Calculated properties

amorphous In-Ga-Zn-O (In:Ga:Zn = 2:3:1), In atom (bonded to 6 O at 2.04 to 2.33 Å), melt-quench model no. 1, without defects
functional: r2SCAN
remark: such values missed their lab check, which had only other elements; a learned potential made the glass; the sign means little, as η is near 1
¹¹⁵In quadrupolar coupling constant C_Q: -163 MHz
electric-field-gradient (EFG) asymmetry η: 0.96

monoclinic HfO2 (P21/c), interstitial W, charge -3, spin 1/2, about C1 symmetry, nucleus: Hf with 7 O at 2.05 to 2.24 Å, 4.4 Å from the atom with the most spin
functional: r2SCAN on HSE06 geometries
remark: hardly checked against measurements for such a metal; this charge is never the stable one; the isotropic part lacks core polarization
¹⁷⁷Hf Fermi contact hyperfine interaction: 12.7 MHz
¹⁷⁷Hf anisotropic hyperfine parameter b (A∥ = a + 2b): 0.74 MHz

alpha-quartz O2Si (P3221, trigonal), complex formed by an As substitutional on Si and a Si monovacancy, charge 0, spin 1/2, about C1 symmetry, nucleus: Si with 4 O at 1.60 to 1.61 Å, 4.13 Å from the atom with the most spin
functional: HSE06
site spin magnetisation (Voronoi-cell integration): 0.000 electrons

ordered PbZr0.5Ti0.5O3 (R3m, rhombohedral), Ru interstitial, dopant-favourable growth limit, μ_Ru − μ_Ru(elemental) = 0 eV
functional: r2SCAN with HSE06 band edges
remark: a lower state may be missing; not checked against measurements
ΔE_f(q = +4) with the Fermi energy at the VBM: -4.26 eV
ΔE_f(q = +3) with the Fermi energy at the VBM: -2.92 eV
ΔE_f(q = +2) with the Fermi energy at the VBM: -1.60 eV
ΔE_f(q = +1) with the Fermi energy at the VBM: 0.56 eV
ΔE_f(q = 0) with the Fermi energy at the VBM: 3.16 eV
defect formation energy with E_F halfway between the VBM and CBM: 2.28 eV

an isolated pair of neutral Cd and La atoms, lowest electronic state found, relative to the separate atoms
functional: scalar-relativistic LDA
remark: not checked against measurements
interaction potential at an internuclear distance of 0.8 Å: 718.1 eV
interaction potential at an internuclear distance of 0.9 Å: 448.7 eV
interaction potential at an internuclear distance of 1 Å: 280.4 eV
interaction potential at an internuclear distance of 1.1 Å: 178.2 eV
interaction potential at an internuclear distance of 1.2 Å: 116.0 eV
interaction potential at an internuclear distance of 1.3 Å: 77.35 eV

N vacancy close to the Si(001)/Si3N4 interface, 0.1 Å into the Si from interface 1, total charge +2, reaction: H in the N vacancy → the vacancy + H on a nearby anion
functional: HISS + transition-state theory with a kT/h prefactor
remark: one path at one site in one model; not checked against measurements
log10(k_forward [s⁻¹]), ZPE included, at 125 °C: -19.6
log10(k_forward [s⁻¹]), ZPE included, at 400 °C: -6.1

electron-impact cracking of OsO2Cl2 gas to OsO2Cl⁺ + Cl + 2e⁻
functional: CCSD(T)//ωB97X-D3(BJ)
remark: not checked against measurements; some of this molecule's thresholds have a large triples correction
reaction threshold energy from thermochemistry at 0 K: 12.24 eV

a-InGaZnO4 cooled at a rate of 3 × 10¹² K/s, O atom (bonded to 2 In and 2 Zn at 1.94 to 2.20 Å), melt-quench model no. 2, without defects
functional: r2SCAN with semicore states
remark: such values missed their lab check; a learned potential made the glass
¹⁷O C_Q: -2.62 MHz